Computed values

formula  symmetry  theory  result
K2UI5  Pnma  r2SCAN+U  hole eff. mass (c direction) 20 m_0; hole effective mass along the b axis 23 m_0
LiY4BiS8  No. 160  r2SCAN+rVV10  effective hole mass parallel to the ab plane 2.9 m_0; hole eff. mass (c direction) 0.34 m_0
PbSbO2I  No. 63  r2SCAN  hole eff. mass (c direction) 0.78 m_0; hole effective mass along the b axis 1.2 m_0; hole effective mass along a 1.2 m_0
NaZnUN3  P21/m  r2SCAN  hole mass along an axis tilted 5° from [101] 0.59 m_0; hole effective mass along the b axis 2.3 m_0; hole mass along an axis tilted 14° from [10−1] 16 m_0
AcZrSbO6  No. 163  r2SCAN  effective hole mass parallel to the ab plane 4.4 m_0; hole eff. mass (c direction) 4.2 m_0
Hg2GeF8  No. 12  r2SCAN  hole eff. mass (c direction) 0.96 m_0
CsTlMo2O8  No. 164  r2SCAN  effective hole mass parallel to the ab plane 4.5 m_0; hole eff. mass (c direction) 5.9 m_0
barium tungsten oxide-II  -  r2SCAN  hole mass 2° off the a-axis 5.0 m_0; hole effective mass along the b axis 6.5 m_0; effective mass of holes at 2° to the ab-plane normal 14 m_0
PaO(AsO4)  No. 15  r2SCAN  hole eff. mass (c direction) 0.81 m_0; hole effective mass perpendicular to the bc plane 13 m_0
CaPbGa4O8  No. 44  r2SCAN  hole effective mass along a 1.8 m_0; hole eff. mass (c direction) 2.8 m_0; hole effective mass along the b axis 2.9 m_0
RbNa2Ag3As2  No. 166  r2SCAN+rVV10  effective hole mass parallel to the ab plane 0.34 m_0; hole eff. mass (c direction) 0.83 m_0
γ-nitrogen (N)  -  r2SCAN+rVV10  effective hole mass parallel to the ab plane 4.9 m_0; hole eff. mass (c direction) 33 m_0
C6H10N8O5  No. 2  r2SCAN+rVV10  hole mass along an axis tilted 20° from [11−1] 3.3 m_0; hole mass along an axis tilted 30° from [101] 7.6 m_0
BiTeSe  No. 12  r2SCAN+rVV10  m* of holes at 8° from the c-axis 0.085 m_0; hole effective mass along the b axis 0.43 m_0; hole effective mass at 8 degrees from the direction perpendicular to the bc plane 0.45 m_0
manganese(II) tungstate  No. 63  r2SCAN+U  hole eff. mass (c direction) 10 m_0; hole effective mass along the b axis 10 m_0; hole effective mass along a 20 m_0
Li16Ta2ON8  No. 148  r2SCAN  effective hole mass parallel to the ab plane 5.6 m_0; hole eff. mass (c direction) 3.6 m_0
YAs3O9  Cc  r2SCAN  hole effective mass at 8 degrees from the direction perpendicular to the bc plane 4.7 m_0; m* of holes at 8° from the c-axis 6.9 m_0; hole effective mass along the b axis 14 m_0
V3As2O9  No. 100  r2SCAN+U+rVV10  hole eff. mass (c direction) 6.3 m_0
C10H8N2O2  No. 7  r2SCAN+rVV10  hole effective mass along a 2.0 m_0; hole effective mass perpendicular to the ab plane 48 m_0
CsUPuO6  No. 74  r2SCAN  hole effective mass along a 3.5 m_0; hole eff. mass (c direction) 7.2 m_0; hole effective mass along the b axis 8.6 m_0
CaTi2TeO8  No. 12  r2SCAN  hole effective mass along the b axis 1.8 m_0; hole effective mass at 13 degrees from the direction perpendicular to the bc plane 2.0 m_0; m* of holes at 13° from the c-axis 2.8 m_0
NaRaBS3  No. 12  r2SCAN  hole effective mass along the b axis 0.67 m_0; hole mass 9° off the a-axis 1.2 m_0; effective mass of holes at 9° to the ab-plane normal 15 m_0
artroeite (PbAl(OH)2F3)  -  r2SCAN+rVV10  hole effective mass at 10 degrees from the direction perpendicular to the bc plane 1.4 m_0; m_h* (16° from b) 6.7 m_0; effective mass of holes at 14° to the ab-plane normal 13 m_0
SrThN2  No. 166  r2SCAN  effective hole mass parallel to the ab plane 0.83 m_0; hole eff. mass (c direction) 1.2 m_0
GaCrCl2F  No. 123  r2SCAN+U  effective hole mass parallel to the ab plane 1.2 m_0
C9H11FN2O5  P21  r2SCAN+rVV10  hole effective mass along a 9.2 m_0; hole effective mass along the b axis 13 m_0; hole effective mass perpendicular to the ab plane 44 m_0
Al(H2PO2)3  No. 15  r2SCAN  effective mass of holes at 9° to the ab-plane normal 5.4 m_0; hole effective mass along the b axis 8.1 m_0; hole mass 9° off the a-axis 25 m_0
MoP2O7  No. 14  r2SCAN+U  hole effective mass along the b axis 36 m_0
SnO2  Pbcn  r2SCAN  hole effective mass along the b axis 1.2 m_0; hole effective mass along a 8.5 m_0; hole eff. mass (c direction) 9.8 m_0
Na4Ni(P2O7)F2  No. 74  r2SCAN+U  hole eff. mass (c direction) 11 m_0; hole effective mass along a 15 m_0
Rb3SrCd2F9  No. 164  r2SCAN  effective hole mass parallel to the ab plane 1.8 m_0; hole eff. mass (c direction) 1.9 m_0
KTl2MnCl6  No. 2  r2SCAN+U+rVV10  m_h* (14° from b*) 1.1 m_0; hole mass 18° off the a-axis 7.0 m_0; m* of holes at 12° from the c-axis 14 m_0